Relaxed structures from a DFT study of these cases, among others:
- the reaction Al* + F* + HBr(g) → AlBr* + HF(g) at a top Al atom (originally bonded to 6 F) on α-AlF3(01-12) at its sixfold site
- the reaction AlBr* + 2 F* → Al vacancy + AlF2Br(g) at a top Al atom (originally bonded to 6 F) on α-AlF3(01-12) at its sixfold site
- the reaction Al* + 3 F* → Al vacancy + AlF3(g) at a top Al atom (originally bonded to 6 F) on α-AlF3(01-12) at its sixfold site
- the reaction Al* + 3 F* + HBr(g) → Al vacancy + AlF2Br(g) + HF(g) at a top Al atom (originally bonded to 6 F) on α-AlF3(01-12) at its sixfold site
- the vacancy left by removing a top Al atom (originally bonded to 6 F) and 3 F on α-AlF3(01-12) at its sixfold site
- the etch reaction AlF3(s) + HBr(g) → AlF2Br(g) + HF(g) of bulk AlF3 (R-3c)
- gaseous AlF2Br
- the reaction Al* + F* + SiBr4(g) → AlBr* + SiFBr3(g) at a top Al atom (originally bonded to 6 F) on α-AlF3(01-12) at its sixfold site

They can include metastable forms and reference structures, such as a clean host or a free molecule. Learned potentials proposed many of the starting structures, and made any amorphous part.

A slab (48 Al, 1 Br and 143 F atoms), relaxed in r2SCAN+rVV10 with the first 56 atoms held:
192
Lattice="13.872 0 0 0.5614 13.8607 0 0 0 30" pbc="T T F"
F 6.68 0.451 6
F 13.616 0.451 6.001
F 3.353 3.916 6
F 10.285 3.914 6.001
F 6.958 7.379 6.001
F 13.898 7.383 6
F 3.633 10.847 6
F 10.57 10.849 6
F 1.965 0.369 7.363
F 8.901 0.369 7.363
F 3.991 1.794 7.396
F 10.927 1.794 7.397
F 5.574 3.834 7.363
F 12.509 3.834 7.362
F 0.663 5.26 7.395
F 7.6 5.259 7.396
F 2.246 7.3 7.363
F 9.181 7.299 7.362
F 4.272 8.725 7.396
F 11.207 8.725 7.395
F 5.854 10.765 7.363
F 12.791 10.765 7.363
F 0.944 12.19 7.396
F 7.88 12.19 7.396
Al 0.153 0.141 7.579
Al 7.089 0.141 7.579
Al 3.762 3.606 7.579
Al 10.697 3.606 7.58
Al 0.434 7.072 7.579
Al 7.37 7.071 7.579
Al 4.042 10.536 7.579
Al 10.978 10.537 7.579
Al 3.605 0.18 7.966
Al 10.541 0.18 7.967
Al 0.277 3.646 7.966
Al 7.214 3.645 7.967
Al 3.886 7.111 7.966
Al 10.822 7.111 7.965
Al 0.559 10.576 7.966
Al 7.494 10.576 7.966
F 6.93 1.913 8.076
F 13.866 1.913 8.076
F 2.002 3.298 8.083
F 8.938 3.297 8.086
F 3.603 5.378 8.076
F 10.539 5.378 8.075
F 5.611 6.763 8.085
F 12.546 6.763 8.082
F 7.211 8.843 8.075
F 14.147 8.843 8.077
F 2.283 10.227 8.084
F 9.219 10.228 8.083
F 3.883 12.308 8.076
F 10.819 12.308 8.077
F 5.891 13.693 8.084
F 12.827 13.693 8.084
F 4.139 3.339 9.424
F 11.075 3.34 9.425
F 0.812 6.805 9.424
F 7.748 6.805 9.424
F 4.42 10.27 9.424
F 11.357 10.268 9.423
F 1.094 13.734 9.423
F 8.028 13.735 9.424
F 3.295 0.603 9.616
F 10.23 0.604 9.615
F 6.903 4.067 9.616
F 13.84 4.067 9.616
F 3.575 7.533 9.616
F 10.512 7.533 9.615
F 7.183 10.997 9.616
F 14.12 10.998 9.617
F 5.459 0.597 10.881
F 12.396 0.597 10.877
F 0.67 2.014 10.884
F 7.604 2.014 10.885
F 2.13 4.062 10.882
F 9.067 4.061 10.884
F 4.277 5.48 10.883
F 11.214 5.48 10.881
F 5.739 7.527 10.88
F 12.675 7.527 10.881
F 0.949 8.945 10.885
F 7.886 8.945 10.885
F 2.411 10.991 10.881
F 9.347 10.991 10.878
F 4.558 12.41 10.883
F 11.494 12.409 10.878
Al 0.275 0.275 11.14
Al 7.21 0.275 11.143
Al 3.882 3.74 11.143
Al 10.819 3.741 11.144
Al 0.555 7.205 11.141
Al 7.491 7.206 11.141
Al 4.163 10.671 11.143
Al 11.099 10.671 11.14
Al 10.682 0.278 11.349
Al 3.746 0.278 11.353
Al 0.418 3.743 11.354
Al 7.353 3.743 11.353
Al 4.026 7.209 11.353
Al 10.962 7.208 11.352
Al 0.698 10.674 11.354
Al 7.635 10.674 11.354
F 3.495 2.041 11.615
F 10.432 2.041 11.614
F 5.599 3.419 11.611
F 12.537 3.418 11.611
F 7.103 5.507 11.614
F 14.04 5.506 11.615
F 2.272 6.884 11.611
F 9.208 6.884 11.611
F 3.776 8.972 11.615
F 10.712 8.972 11.614
F 5.881 10.35 11.613
F 12.816 10.351 11.612
F 7.384 12.437 11.615
F 14.321 12.438 11.615
F 2.553 13.814 11.611
F 9.489 13.813 11.609
F 6.904 0.733 12.882
F 13.842 0.738 12.878
F 3.577 4.205 12.88
F 10.522 4.209 12.88
F 7.186 7.671 12.877
F 14.124 7.667 12.879
F 3.856 11.135 12.879
F 10.791 11.135 12.877
F 4.137 0.003 13.07
F 0.804 3.469 13.074
F 7.737 3.468 13.069
F 4.414 6.935 13.072
F 11.35 6.934 13.07
F 1.087 10.406 13.073
F 8.028 10.408 13.073
F 11.638 13.856 13.063
F 2.121 0.625 14.412
F 9.063 0.628 14.379
F 4.265 2.139 14.407
F 11.196 2.132 14.365
F 5.728 4.09 14.423
F 12.665 4.082 14.433
F 0.937 5.601 14.416
F 7.87 5.605 14.402
F 2.401 7.553 14.428
F 9.337 7.553 14.427
F 4.545 9.071 14.407
F 11.479 9.069 14.401
F 6.01 11.024 14.414
F 12.943 11.024 14.419
F 1.215 12.536 14.428
F 8.159 12.538 14.436
Al 0.38 0.412 14.527
Al 7.315 0.414 14.535
Al 3.985 3.876 14.53
Al 10.923 3.875 14.534
Al 0.658 7.338 14.529
Al 7.594 7.34 14.526
Al 4.267 10.807 14.529
Al 11.201 10.805 14.526
Al 3.885 0.395 14.914
Al 10.815 0.402 14.906
Al 0.558 3.856 14.922
Al 7.493 3.861 14.914
Al 4.167 7.325 14.917
Al 11.103 7.324 14.916
Al 0.835 10.786 14.919
Al 7.772 10.788 14.92
F 5.685 0.094 15.1
F 12.613 0.092 15.083
F 0.254 2.053 15.136
F 7.197 2.059 15.133
F 2.358 3.551 15.1
F 9.29 3.561 15.079
F 3.861 5.523 15.136
F 10.801 5.524 15.137
F 5.966 7.019 15.095
F 12.902 7.019 15.094
F 0.532 8.986 15.125
F 7.47 8.987 15.124
F 2.638 10.488 15.102
F 9.576 10.49 15.107
F 4.144 12.454 15.133
F 11.076 12.462 15.12
F 3.587 0.819 16.491
F 0.273 4.278 16.502
F 7.207 4.288 16.492
F 3.881 7.751 16.496
F 10.818 7.755 16.494
F 0.537 11.201 16.499
F 7.472 11.196 16.501
Br 10.402 1.008 17.095

A slab (47 Al and 141 F atoms), relaxed in r2SCAN+rVV10 with the first 56 atoms held:
188
Lattice="13.872 0 0 0.5614 13.8607 0 0 0 30" pbc="T T F"
F 6.68 0.451 6
F 13.616 0.451 6.001
F 3.353 3.916 6
F 10.285 3.914 6.001
F 6.958 7.379 6.001
F 13.898 7.383 6
F 3.633 10.847 6
F 10.57 10.849 6
F 1.965 0.369 7.363
F 8.901 0.369 7.363
F 3.991 1.794 7.396
F 10.927 1.794 7.397
F 5.574 3.834 7.363
F 12.509 3.834 7.362
F 0.663 5.26 7.395
F 7.6 5.259 7.396
F 2.246 7.3 7.363
F 9.181 7.299 7.362
F 4.272 8.725 7.396
F 11.207 8.725 7.395
F 5.854 10.765 7.363
F 12.791 10.765 7.363
F 0.944 12.19 7.396
F 7.88 12.19 7.396
Al 0.153 0.141 7.579
Al 7.089 0.141 7.579
Al 3.762 3.606 7.579
Al 10.697 3.606 7.58
Al 0.434 7.072 7.579
Al 7.37 7.071 7.579
Al 4.042 10.536 7.579
Al 10.978 10.537 7.579
Al 3.605 0.18 7.966
Al 10.541 0.18 7.967
Al 0.277 3.646 7.966
Al 7.214 3.645 7.967
Al 3.886 7.111 7.966
Al 10.822 7.111 7.965
Al 0.559 10.576 7.966
Al 7.494 10.576 7.966
F 6.93 1.913 8.076
F 13.866 1.913 8.076
F 2.002 3.298 8.083
F 8.938 3.297 8.086
F 3.603 5.378 8.076
F 10.539 5.378 8.075
F 5.611 6.763 8.085
F 12.546 6.763 8.082
F 7.211 8.843 8.075
F 14.147 8.843 8.077
F 2.283 10.227 8.084
F 9.219 10.228 8.083
F 3.883 12.308 8.076
F 10.819 12.308 8.077
F 5.891 13.693 8.084
F 12.827 13.693 8.084
F 4.148 3.326 9.412
F 11.067 3.336 9.427
F 7.745 6.808 9.419
F 4.42 10.262 9.421
F 11.361 10.279 9.425
F 8.047 13.733 9.431
F 0.791 6.82 9.453
F 1.069 13.729 9.463
F 3.316 0.601 9.615
F 10.249 0.603 9.62
F 6.896 4.063 9.614
F 13.813 4.113 9.593
F 3.566 7.536 9.61
F 10.522 7.54 9.614
F 7.183 11.002 9.617
F 14.104 11.015 9.612
F 0.675 2.022 10.764
F 2.134 4.058 10.826
F 5.484 0.596 10.883
F 7.615 2.011 10.894
F 9.054 4.056 10.868
F 4.281 5.472 10.863
F 11.201 5.479 10.863
F 5.73 7.53 10.853
F 12.676 7.512 10.94
F 0.922 8.947 10.94
F 7.876 8.951 10.882
F 2.401 10.983 10.869
F 9.347 11 10.89
F 4.567 12.392 10.869
F 11.503 12.418 10.888
F 12.415 0.599 10.963
Al 7.231 0.275 11.15
Al 3.88 3.734 11.123
Al 7.474 7.208 11.137
Al 4.16 10.659 11.136
Al 11.096 10.673 11.14
Al 0.306 0.315 11.226
Al 10.811 3.746 11.152
Al 0.552 7.188 11.201
Al 3.772 0.264 11.342
Al 10.7 0.287 11.347
Al 0.41 3.732 11.288
Al 4.024 7.197 11.341
Al 0.687 10.699 11.319
Al 7.346 3.747 11.353
Al 10.946 7.2 11.354
Al 7.63 10.674 11.354
F 3.497 2.027 11.613
F 10.428 2.036 11.617
F 5.594 3.41 11.598
F 12.536 3.414 11.59
F 7.089 5.51 11.607
F 2.278 6.874 11.601
F 9.185 6.895 11.596
F 3.776 8.964 11.609
F 10.711 8.978 11.597
F 5.876 10.354 11.621
F 12.817 10.377 11.626
F 7.396 12.44 11.621
F 2.59 13.805 11.602
F 9.515 13.813 11.638
F 14.07 5.471 11.652
F 14.348 12.455 11.684
F 3.561 4.18 12.85
F 6.966 0.737 12.905
F 0.131 0.943 12.932
F 0.891 3.294 12.946
F 10.461 4.207 12.863
F 7.135 7.678 12.869
F 3.812 11.111 12.872
F 10.824 11.158 12.881
F 4.432 6.91 13.049
F 14.149 7.589 12.968
F 4.783 13.814 13.037
F 11.089 0.006 13.1
F 7.704 3.478 13.075
F 11.279 6.894 13.057
F 1.056 10.398 13.063
F 8.023 10.395 13.075
F 2.234 0.809 14.184
Al 0.994 2.046 14.214
F 2.405 7.667 14.249
F 11.32 9.05 14.243
F 4.406 2.11 14.344
F 11.04 2.11 14.373
F 7.799 5.617 14.413
F 9.249 7.565 14.415
F 4.555 9.076 14.425
F 5.985 11.06 14.39
F 8.14 12.537 14.374
Al 3.928 3.816 14.507
Al 10.927 3.916 14.524
F 5.681 4.127 14.454
F 12.581 4.09 14.466
Al 7.513 7.35 14.527
Al 4.252 10.804 14.518
Al 11.152 10.759 14.533
Al 7.257 0.403 14.574
Al 0.675 7.309 14.671
F 12.911 10.782 14.741
Al 10.779 0.406 14.84
F 9.014 0.587 14.773
Al 0.868 10.685 14.792
Al 3.878 0.398 14.854
F 2.306 3.218 14.925
Al 7.454 3.878 14.919
Al 4.074 7.288 14.869
Al 11.033 7.331 14.885
Al 7.734 10.798 14.905
F 11.134 12.444 15.045
F 5.661 0.035 15.145
F 7.132 2.065 15.123
F 9.26 3.586 15.09
F 3.741 5.463 15.084
F 5.888 7.019 15.111
F 12.818 7.171 15.053
F 7.401 9.008 15.131
F 2.633 10.435 15.139
F 9.536 10.523 15.143
F 0.955 12.299 15.128
F 4.072 12.465 15.074
F 10.695 5.576 15.151
F 1.06 5.818 15.253
F 0.625 9.006 15.335
F 13.798 1.843 15.428
F 11.361 0.548 16.363
F 3.543 0.856 16.413
F 3.732 7.705 16.443
F 10.761 7.894 16.435
F 7.192 4.264 16.515
F 7.43 11.257 16.475
